## Cu/Ni(111) at +1% strain, 220 °C, 100 Pa
RPBE results
remark: counted from water less hydrogen
energy of oxygen in the adsorbed state: 1.12 eV